Calculated properties

[LDA] tetragonal YC2 (space group I4/mmm), Sc substituting for Y, 1 in 8 (remark: doubtful: it includes the strain energy of another functional's geometry): substitution energy E_sub = 0.4 eV
[PET-OMat-S (machine-learned potential)] AlTlS2 (space group P63/mmc), In substituting for Al, 1 in 8: substitution energy E_sub = 1.4 eV
[r²SCAN] C1 Cr1 Mo3 N3 (space group P3m1), O_C, 1-in-4 replacement: substitution energy E_sub = -1.7 eV
[r²SCAN] HfSi2 (space group C2/c), Al substituting for Si (next to 4 Hf and 4 Si), 1 in 20: substitution energy E_sub = -0.1 eV